Computed values

## CrFrSe<sub>2</sub> (space group R3m), (11-20) slab, t<sub>film</sub> = 7.7 Å
HSE06 results
E<sub>vac</sub> − E<sub>VBM</sub>: 2.99 eV

## nickel trifluoride (space group R-3), (11-20) slab, t<sub>film</sub> = 7.2 Å
r2SCAN results
E<sub>vac</sub> − E<sub>VBM</sub>: 8.79 eV

## CuInSTe (space group Cc), (010) surface, 12.4 Å film
WC results
E<sub>vac</sub> − E<sub>VBM</sub>: 4.96 eV

## Sn3Ge2Si (space group I-4m2), (100) surface, 4.3 Å film, hydrogen-capped
r2SCAN+D3(BJ) results
E<sub>vac</sub> − E<sub>VBM</sub>: 5.01 eV

## Bi<sub>3</sub>AgO<sub>4</sub>Br<sub>2</sub> (space group Amm2), (110) slab, t<sub>film</sub> = 5.9 Å
vdW-DF2 results
E<sub>vac</sub> − E<sub>VBM</sub>: 5.33 eV

## GaInB<sub>2</sub>As<sub>4</sub> (space group P1), (010) slab, t<sub>film</sub> = 3.7 Å
HSE06 results
E<sub>vac</sub> − E<sub>VBM</sub>: 5.63 eV

## HgBeS<sub>2</sub> (space group R3m), (11-20) slab, t<sub>film</sub> = 3.7 Å
PBEsol results
E<sub>vac</sub> − E<sub>VBM</sub>: 6.34 eV

## SnHf<sub>2</sub>Se<sub>6</sub>, neutral antisite Se on the Sn sublattice (Se<sub>Sn</sub>) in a sheet, 36-atom supercell
PBEsol results
E<sub>vac</sub> − E<sub>VBM</sub>: 5.82 eV

## La2GaN3 (space group C2/c), (001) surface, 11.9 Å film
LDA results
E<sub>vac</sub> − E<sub>VBM</sub>: 4.24 eV

## PtSn<sub>2</sub>HfSe<sub>8</sub> (space group Cm), sheet, N = 2 layers
LDA results
E<sub>vac</sub> − E<sub>VBM</sub>: 5.81 eV

## AgScF<sub>4</sub> (space group P2<sub>1</sub>/c), (010) slab, t<sub>film</sub> = 5.2 Å
r2SCAN results
E<sub>vac</sub> − E<sub>VBM</sub>: 6.95 eV

## SnCdPb<sub>2</sub>Te<sub>4</sub> (space group R3m), (11-20) slab, t<sub>film</sub> = 11.2 Å
MS1 results
E<sub>vac</sub> − E<sub>VBM</sub>: 4.78 eV

## SnZnTe2 (space group P63mc), sheet, 1 layer
r2SCAN results
remark: doubtful
E<sub>vac</sub> − E<sub>VBM</sub>: 5.89 eV

## CdHg2SeO6 (space group P-1), (100) surface, 11.9 Å film
WC results
E<sub>vac</sub> − E<sub>VBM</sub>: 6.87 eV

## barium chromate (space group I4<sub>1</sub>/amd), (100) slab, t<sub>film</sub> = 11.7 Å
PBEsol results
E<sub>vac</sub> − E<sub>VBM</sub>: 6.93 eV

## HfSSe (space group C2/m), sheet, N = 5 layers
rVV10 results
E<sub>vac</sub> − E<sub>VBM</sub>: 5.92 eV

## GaAlAsSb (space group Pmm2), (100) surface, 18.8 Å film
TASK results
E<sub>vac</sub> − E<sub>VBM</sub>: 4.90 eV

## PbCdO<sub>3</sub> (space group R-3), (0001) slab, t<sub>film</sub> = 10.0 Å
mBEEF results
E<sub>vac</sub> − E<sub>VBM</sub>: 6.51 eV

## orthorhombic AgNbSe₃ (space group Cmcm), (100) face, d_slab = 6.9 Å
HSE06 results
E<sub>vac</sub> − E<sub>VBM</sub>: 5.84 eV

## SrHOCl (space group P63mc), (11-20) surface, 8.2 Å film
HISS results
E<sub>vac</sub> − E<sub>VBM</sub>: 7.70 eV

## Mo<sub>2</sub>WSe<sub>3</sub>Te<sub>3</sub>, neutral antisite Se on the Te sublattice (Se<sub>Te</sub>) (next to 2 Mo and 1 W) in a sheet, 27-atom supercell
mTASK results
remark: doubtful
E<sub>vac</sub> − E<sub>VBM</sub>: 4.76 eV

## Mo<sub>3</sub>WSe<sub>4</sub>Te<sub>4</sub> (space group Cm), sheet, N = 2 layers
HSEsol results
remark: doubtful
E<sub>vac</sub> − E<sub>VBM</sub>: 5.92 eV

## CsAu2F7 (space group C2/c), (001) surface, 6.3 Å film
HISS+SOC results
E<sub>vac</sub> − E<sub>VBM</sub>: 9.82 eV

## AlScN<sub>2</sub> (space group P4/nmm), (110) slab, t<sub>film</sub> = 10.8 Å
HSE06 results
E<sub>vac</sub> − E<sub>VBM</sub>: 4.28 eV